CaCu2GaSi in #107
functional: DFT-PBEsol
ρλ figure of merit for basal-plane transport: 11.34 10⁻¹⁶ Ω m²
ρ × λ parallel to the c axis: 9.307 10⁻¹⁶ Ω m²
Poisson's ratio from the Hill-averaged bulk and shear moduli: 0.317
polycrystalline P-wave velocity: 5.105 km/s
isotropic aggregate VS: 2.643 km/s
ΘD (elastic): 346.0 K

Al2TaC3 in #164, under biaxial strain of +2% in the (10-10) plane, other dimensions fixed
functional: DFT-HSE06
calculated E_gap: 0.0 eV